Calculated properties

ωB97M-V/SMD//B3LYP-D4 run on TS1 structure for attack of HF on Zn(OH)(H2O)2-SeH (a molecular model of ZnSe) leading to Zn–Se cleavage in water, 3 further explicit waters, etchant at 1 mol/L, a path on which the metal first binds the new group; at this point: Zn-F forms finished: Wiberg index of the scissile Zn–Se bond to the leaving group = 0.32, IAO charge on the central Zn atom = 1.49 e, leaving Se atom charge (IAO) = -0.84 e, bond order (Wiberg) of the nascent Zn–F bond = 0.06